First-principles data

compound & symmetry & system & functional & remark & result \\
\hline
low-density non-crystalline InGaZnO$_4$ (mass density 4.75 g/cm³) & - & O atom (bonded to 1 In, 1 Ga and 1 Zn; 3.38 Å from the defect) at interstitial H (charge +1; as a hydroxyl; nearest metals In at 2.6 Å, In at 2.6 Å, Zn at 3.7 Å, Zn at 3.7 Å and Zn at 3.8 Å) & LAK on r2SCAN geometries & such values missed their lab check; a learned potential made the glass; the sign means little, as η is near 1 & quadrupole coupling C_Q of ¹⁷O 4.14 MHz \\
HfSiO$_4$ & I4$_1$/amd & hydrogen interstitial complexed with a silicon vacancy, charge -3, C1 but nearly Cs symmetry, atom: the defect's H, with 1 O as neighbours & r²SCAN & - & on-site force constant (stiffest axis, with all other atoms held) 41.1 eV/Å²; on-site force constant (middle axis, with all other atoms held) 3.90 eV/Å²; on-site force constant (softest axis, with all other atoms held) 0.85 eV/Å²; harmonic zero-point energy with H less that with D 85 meV \\
Ga-Zn-O in the amorphous phase (Ga:Zn at. ratio 1:2) & - & Ga atom (bonded to 5 O; 3.84 Å from the defect) at interstitial H (charge +1; as a hydroxyl; nearest metals Ga at 2.4 Å, Zn at 2.5 Å, Zn at 2.5 Å, Zn at 2.6 Å and Zn at 2.8 Å) & r²SCAN & not checked against measurements; a learned potential made the glass; includes a lasting rearrangement of the glass; without the cell's charged background, about 0.2 eV higher per unit of positive charge; with the core hole its sign may differ & initial-state Ga 1s binding-energy shift (relative to its element's mean in the defect-free film) 0.06 eV; initial-state Ga 1s binding-energy shift (relative to the same atom without the defect) -0.08 eV \\
amorphous HfO$_2$ film surface with an areal OH density of 6.7/nm² & - & reaction O-H* + Hf(NMe2)4 → O-Hf(NMe2)3* + HNMe2 (Hf(NMe2)4 = tetrakis(dimethylamido)hafnium) at a full inhibitor layer of aniline (bound by aniline + OH* → C6H6N* + H2O; 4.2 per nm²), 1.19 nm² cell & r2SCAN+rVV10 & not checked against measurements; a surface atom is drawn up, over an unknown barrier; an unconfirmed saddle; one patch of a glass that a learned potential made & transition-state energy (relative to the separated reactants) 1.61 eV; activation barrier (from the adsorbed state) 2.33 eV; shift of the transition-state energy by the inhibitor (inhibited less uninhibited surface, each at its best site) 3.67 eV \\
gaseous HfCpCl3⁻ & - & doublet, anion of: trichloro(cyclopentadienyl)hafnium & ωB97X-D3(BJ) & - & smallest Cl-Hf-Cp angle 112 degrees; largest Cl-Hf-Cp angle 125 degrees \\
one Cr atom on a substrate-free 1H-WSe$_2$ single layer with an isolated Se vacancy in the upper atomic plane of Se & - & - & rev-vdW-DF2 on r2SCAN+rVV10 geometries & not checked against measurements; assumes that the spin changes freely & barrier to pass through the sheet from where it lands (from above) 2.55 eV; barrier to pass through the sheet from where it lands (from below) 0.83 eV \\
3C-SiC & F-43m & N on C's site next to a vacancy of Si, 3C polytype, charge 0, spin 3/2, about C3v symmetry, nucleus: Si with 4 C at 1.84 to 1.90 Å, 1.84 Å from the atom with the most spin, mean of 3 alike & r2SCAN on HSE06 geometries & a state with opposed spins is lower; not HSE06's ground state; the isotropic part lacks core polarization & isotropic ²⁹Si hyperfine coupling a 11.1 MHz; axial ²⁹Si hyperfine coupling b (A∥ = a + 2b) 0.12 MHz \\
sinoite (Si$_2$ON$_2$) & - & substitutional rhenium impurity at the silicon site & HSE06 & spin-orbit coupling matters here, and is left out; less sure for a partly filled d or f shell; a charge may not be stable; the carriers may be the host's own; the host's gap may be too narrow & transition level above valence band (-3/-4) 6.37 eV; transition level below conduction band (-3/-4) 0.23 eV \\
BF$_3$/C54-TiSi$_2$(001), clean surface & - & coverage 0.64 per nm², intact & r2SCAN+rVV10 & the thin slab distorts; the surface is metastable, as it has a lower form & shortest bond from adsorbate F to surface Ti 2.19 Å; shortest bond from adsorbate B to surface Si 2.06 Å; largest change in B-F bond length on adsorption 0.179 Å \\
gas-phase reaction [Mg(OMe)2]2 → 2 Mg(OMe)2 & - & - & r2SCAN-D4//PBE0-D3(BJ) & not checked against measurements & dissociation enthalpy at 298 K 279.6 kJ/mol \\
a-InGaZnO (In:Ga:Zn = 4:1:1) & - & In atom (bonded to 6 O; 3.36 Å from the defect) at interstitial H (charge -1; as H on metal; nearest metals Zn at 1.8 Å, In at 1.8 Å, In at 2.8 Å, Ga at 2.9 Å and In at 3.0 Å) & HSE06 on r2SCAN geometries & such values missed their lab check, which had only other elements; a learned potential made the glass; usually not the lowest form at this charge & quadrupole coupling C_Q of ¹¹⁵In 74 MHz \\
an O vacancy holding one H in amorphous In-Zn oxide (In:Zn = 1:3) & - & 21 sampled sites that can trap electrons, Fermi level at the conduction band minimum & HSE06 & a learned potential made the glass; not checked against measurements & share of sites whose stable charge is +1 100 % \\
InSe monolayer, free-standing, with one top-side Se point vacancy and one Mo atom & - & - & rev-vdW-DF2 on r2SCAN+rVV10 geometries & not checked against measurements; a trap on the path costs more to leave; from below, a trap on the path costs more to leave; the highest hop lies on one face, not in the crossing; leaving the opening costs more & barrier to pass through the sheet from where it lands (from above) 1.08 eV; barrier to pass through the sheet from where it lands (from below) 0.08 eV \\
β-Si3N4 & P63/m & B on Si's site next to B on Si's site, charge -1, spin 1/2, about Cs symmetry, nucleus: B with 4 N at 1.56 to 1.73 Å, part of the defect, 1.73 Å from the atom with the most spin & r2SCAN on HSE06 geometries & - & quadrupole coupling eQVzz/h of ¹¹B 0.78 MHz; net spin on the atom (in its Voronoi cell) -0.014 electrons \\
RuCpEt(CO)2 adsorbed on Mo(110), with half a layer of O in threefold hollows (2×1) & - & coverage 0.89 per nm², intact & rev-vdW-DF2 & - & shortest bond from adsorbate C to surface Mo 2.27 Å \\
AlH$_3$Br* → AlH$_3$* + Br* on W(110) & - & - & harmonic transition-state theory on optB88-vdW//rev-vdW-DF2 & the same calculation in rev-vdW-DF2 missed its lab check on barriers & log10 of the forward rate constant in s⁻¹ (200 °C) 6.7; log10 of the forward rate constant in s⁻¹ (300 °C) 7.6; log10 of the forward rate constant in s⁻¹ (400 °C) 8.2; log10 of the backward rate constant in s⁻¹ (300 °C, per site at unit coverages) 5.5 \\
gas-phase reaction e + GeF$_2$(NH$_2$)$_2$ → NH$_2$⁺ + GeF$_2$(NH$_2$) + 2e & - & - & B2GP-PLYP-D3(BJ)//ωB97X-D3(BJ) & not checked against measurements & thermochemical threshold energy at 0 K 14.90 eV \\
O vacancy with added N near the amorphous Al$_2$O$_3$/amorphous InGaZn$_4$O$_7$ interface & - & 0.2 Å into the amorphous Al2O3 from interface 1 & r²SCAN & one site in one model; the glass itself may hold the carrier; the same calculation in HSE06 missed its lab check & transition level above valence band of amorphous InGaZn4O7 (+1/-1) 0.34 eV \\
N on O's site in a stack of amorphous ZrO2 between TiN(001) electrodes with 5.2 more O per nm² & - & 2.0 Å from the electrode's outer plane at interface 1, at a site bonded to 1 Ti + 2 Zr, 8.6×10¹³ per cm² & LAK & one site in one model; not checked against measurements & formation energy at the electrode's Fermi level (against N2 molecules and O2 molecules) 3.65 eV \\
the reaction Al(CH3CH(CH2)CH3)2(CH3O)* → Al(CH3CH(CH2)CH3)(CH3O)* + CH3CH(CH2)CH3* on Al-terminated Al3Ta(110) & - & - & r2SCAN+rVV10//rev-vdW-DF2 & the same calculation in rev-vdW-DF2 missed its lab check; the path may not begin at the reactant's pose; the top lies below the separated reactants or products & energy of the transition state relative to the gas-phase reactant -2.42 eV \\
gaseous AlH2(NHtBu) & - & name: (tert-butylamido)dihydridoaluminium & binary-encounter-Bethe (BEB) theory on Hartree-Fock orbitals with an ωB97M-V threshold & not checked against measurements & peak total electron-impact ionization cross section 16.5 Å²; electron energy at the peak of the ionization cross section 72 eV \\
cubic zinc-blende ZnO with 16.7% of the cations substituted by Na and 16.7% by Al & - & stress-free, one quasi-random Zn32Na8Al8O48 cell & r2SCAN+rVV10 & - & effective coordination number of O 3.4; mean bond length of O 1.921 Å \\
first reaction intermediate formed when HBr breaks the Ge-O bond of Ge(OH)$_3$-OGe(OH)$_3$ (a model cluster for GeO$_2$) in water & - & 3 further explicit waters, etchant at 1 mol/L, its parts already together, associative path; at this point: adduct & B3LYP-D4/C-PCM & - & Ge-O distance (bond to the leaving group) 1.834 Å; Ge-Br distance (new bond) 2.740 Å; angle between the new bond and the bond to the leaving group 179 degrees \\
cubic ZrO$_2$ (111) slab model (space group P$\bar{4}$3m, 3 cation layers, no substrate) & - & bare, held to its symmetry & r2SCAN+rVV10 & not checked against measurements; keeps its phase only while its symmetry is held & mean cation Bader charge in cation layer 1 (counted from the face with the higher vacuum level) 2.68 e; mean cation Bader charge in cation layer 2 (counted from the face with the higher vacuum level) 2.70 e; mean cation Bader charge in cation layer 3 (counted from the face with the higher vacuum level) 2.68 e \\
bare Si(001)-2×1 & - & band of the Ge-H stretch of GeH bonded to three Si (one mode per cell) at the reacting site after the step GeH4(g) → GeH3* + H* (at neighbouring atoms of two dimers in one row (bare Ge and bare Ge)), 2.4 nm² cell & PBEsol & the product may have lower forms & harmonic wavenumber 1992 cm-1 \\
O at the asymmetric 35.4° grain boundary (1 -4 1)/(-11 -4 5) (Σ27) in fcc Cu & - & lowest arrangement found, 2.46 solute atoms per nm² & RPBE & not checked against measurements; the solute changed the boundary's structure; includes a gain of the host's own & segregation energy from its most stable site in bulk Cu (negative if bound) (mean per solute atom) -1.16 eV \\
MeCHO adsorbed on dried amorphous SiO2, with strained, exposed Si and 1.4 free OH per nm² & - & coverage 0.69 per nm², reacted: its O on 1 Si, 1 of its C on 1 O, inserted into a surface bond, and in the surface 1 Si-O bond opened & r2SCAN+rVV10 & this method missed its lab check; one small patch, and a learned potential made the glass; the surface is metastable, as it has a lower form; other products may be lower & reactive adsorption energy from the gas (negative if exothermic) -2.43 eV \\
a-InGaZnO (In:Ga:Zn = 2:2:1) & - & O atom (bonded to 2 In and 1 Ga; 2.69 Å from the defect) at interstitial H (charge -1; as a hydroxyl; nearest metals Zn at 2.5 Å, Ga at 2.5 Å, In at 2.7 Å, Ga at 2.8 Å and Ga at 2.8 Å) & LAK on r2SCAN geometries & such values missed their lab check; a learned potential made the glass; metals trap two of the electrons, and in HSE06 such forms are almost never as stable as charge +1 & quadrupole coupling C_Q of ¹⁷O 5.22 MHz \\
initially clean NiSi(010) (Pnma setting, b the shortest axis) after adsorption of 14.2 F/nm² & - & reaction HF(g) → F(surface) + 1/2 H2(g), 1.13 nm² cell & rev-vdW-DF2//r2SCAN+rVV10 & not checked against measurements; a rebuilt layer, which a real surface needn't reach; the starting surface has a lower form & mean reaction energy (from zero up to this coverage) -1.23 eV \\
zinc-blende Si$_{0.5}$Ge$_{0.5}$ & F$\bar{4}$3m & Li$_\text{i}$ migration, an ordered alloy, path: the lowest for long-range travel, charge +1 & r²SCAN & a rival form or path lies close; not checked against measurements & lowest principal value of the saddle's elastic dipole less the ground state's orientation average (positive if it expands the crystal) -0.4 eV; middle principal value of the saddle's elastic dipole less the ground state's orientation average (positive if it expands the crystal) 2.6 eV; highest principal value of the saddle's elastic dipole less the ground state's orientation average (positive if it expands the crystal) 2.6 eV \\
hydroxylated β-Ga$_2$O$_3$(010) (terminal OH: 5.8 nm⁻², bridging OH: 5.8 nm⁻²) after 8.7 OH → Cl substitutions per nm² & - & 1.37 nm² cell & rev-vdW-DF2//r2SCAN+rVV10 & a rebuilt layer, which a real surface needn't reach & shift of the vacuum level from the unmodified surface (against the potential deep in the slab) 1.58 eV \\
AlSb & - & copper interstitial, in the growth that favours it most, with chemical potentials relative to the elements of -0.11 eV for Cu & r2SCAN+rVV10 with HSE06 band edges & a lower state may be missing; not checked against measurements & formation energy with Fermi level at valence band top (charge +1) 0.64 eV \\